Computed values

Formula, Case, Theory, Remark, Result
"reaction in which aqueous acid, as H₃O⁺, hydrolyzes the Sn–N bond of a Sn(OH)₃-NHSn(OH)₃ cluster mimicking an oxidized tin nitride surface", "hydrolytic pathway, 1 M etchant, 3 added explicit waters", r²SCAN-D4/SMD//B3LYP-D4, "this method missed its lab check; no saddle was found, so a constrained structure stands in for it; includes the metal's uptake of water; the metal may hold too few waters; forms with a further bridge, which can be much lower, were left out", "Gibbs energy of the transition state relative to the separated reactants (Sn-N breaks, 25 °C) -56.4 kJ/mol"
the aqueous cleavage of the Ti-O bond of Ti(OH)3-OSi(OH)3 (a cluster model of a silicate of Ti) by OH⁻, "3 further explicit waters, etchant at 1 mol/L, hydrolysis", PBE0-D3(BJ)/SMD//B3LYP-D4, "this method missed its lab check; the vibrations don't confirm a saddle; includes the metal's uptake of water; the metal may hold too few waters; forms with a further bridge, which can be much lower, were left out", "Gibbs energy of the transition state relative to the separated reactants (Ti-O breaks, 25 °C) -10.9 kJ/mol"